Within r2SCAN meta-GGA, TaWV2C4 in C2/m is found to have a mean distance d_avg of the 6 nearest atoms from the Ta site of 2.185 Å.
TaMo3SSe7 in Pm was studied in r2SCAN+D3(BJ), where its mean distance d_avg of the 6 nearest atoms from the Ta site equals 2.559 Å.
Within r2SCAN meta-GGA, the calcium tantalum oxide Ca2Ta2O7 in P21 is found to have a mean distance d_avg of the 6 nearest atoms from the Ta site of 2.000 Å.
TaNbCN in C2/m was studied in r2SCAN meta-GGA, where its mean distance d_avg of the 6 nearest atoms from the Ta site equals 2.217 Å.
Within r2SCAN+rVV10, SnTaPt2Se8 in P2/m is found to have a mean distance d_avg of the 6 nearest atoms from the Ta site of 2.603 Å.
the tantalum vanadium molybdenum carbide Ta3VMoC5 in Cm was studied in r2SCAN meta-GGA, where its mean distance d_avg of the 6 nearest atoms from the Ta site equals 2.200 Å.
Within r2SCAN meta-GGA, the magnesium tantalum oxide Mg2TaO3 in C2/m is found to have a mean distance d_avg of the 6 nearest atoms from the Ta site of 2.248 Å.
the calcium tantalum oxide CaTaO2 in C2/m was studied in DFT (PBEsol), where its mean distance d_avg of the 6 nearest atoms from the Ta site equals 2.268 Å.
Mo3TaS7Te in Pm was studied in r2SCAN+D3(BJ), where its mean distance d_avg of the 6 nearest atoms from the Ta site equals 2.443 Å.
the tantalum phosphide Ta2P3 in C2/m was studied in r2SCAN meta-GGA, where its mean distance d_avg of the 6 nearest atoms from the Ta site equals 2.526 Å.
Within r2SCAN meta-GGA, the hafnium tantalum nitride Hf3Ta4N7 in C2/m is found to have a mean distance d_avg of the 6 nearest atoms from the Ta site of 2.266 Å.
Within r2SCAN meta-GGA, Hf2TaWC4 in C2/m is found to have a mean distance d_avg of the 6 nearest atoms from the Ta site of 2.232 Å.